DFT results

Task: estimate the PET-OMat-S (machine-learned potential) result for Al2Mn3Ta3 in R3m.
Answer: G_VRH 55.04 GPa, aggregate Young's modulus Y (VRH) 148.0 GPa, elastic modulus C11 248.5 GPa, elastic modulus C12 117.1 GPa, elastic modulus C13 110.0 GPa and elastic modulus C33 256.7 GPa

Task: estimate the MACE-MPA-0 (machine-learned potential) result for ordered Hf0.5Ti0.5N in P3m1.
Answer: G_VRH 144.1 GPa, aggregate Young's modulus Y (VRH) 365.6 GPa, elastic modulus C11 455.3 GPa, elastic modulus C12 164.0 GPa, elastic modulus C13 176.4 GPa and elastic modulus C33 427.4 GPa

Task: estimate the PBEsol result for Mo2Si6W in C222.
Answer: G_VRH 159.6 GPa, aggregate Young's modulus Y (VRH) 387.5 GPa, Poisson's ratio (Voigt–Reuss–Hill average) 0.214, polycrystalline longitudinal sound velocity 7.609 km s⁻¹, polycrystalline shear wave velocity 4.588 km s⁻¹ and elastic-constant Debye temperature TD 638.3 K

Task: estimate the PET-MAD-S 1.6 (machine-learned potential) result for Pd2Si2Y in I4/mmm.
Answer: G_VRH 56.84 GPa, aggregate Young's modulus Y (VRH) 148.7 GPa, elastic modulus C11 194.0 GPa, elastic modulus C12 71.17 GPa, elastic modulus C13 109.0 GPa and elastic modulus C33 203.9 GPa